Computed values

Task: estimate the r²SCAN+rVV10 result for GaP(110) on a SnS(100) substrate, fit 2.
Answer: work of separation 0.310 J/m², shortest distance across 3.05 Å and interface dipole 0.235 eV

Task: estimate the r²SCAN+rVV10 with HSE06 band edges result for Pna21 MgSiN2(010) on Cmcm Ta3N5(110).
Answer: valence offset (film less substrate) -0.622 eV and conduction offset (film less substrate) 2.73 eV